Calculated properties

substitutional Pd on the Nb site in amorphous NbN (average over sites) was studied in PBEsol on r²SCAN geometries (remark: not checked against measurements; a learned potential made the glass; sites were chosen for an easy hop of the host's atom), where its binding energy to a neighbouring Nb vacancy (positive if they attract) equals -0.27 eV.

substitutional Y on the Nb site in amorphous Ni60Nb40 (average over sites) was studied in PBEsol on r²SCAN geometries (remark: not checked against measurements; a learned potential made the glass; only 1 site gave a value; sites were chosen for an easy hop of the host's atom), where its binding energy to a neighbouring Nb vacancy (positive if they attract) equals 0.21 eV and its barrier to hop into a neighbouring Nb vacancy equals 0.17 eV.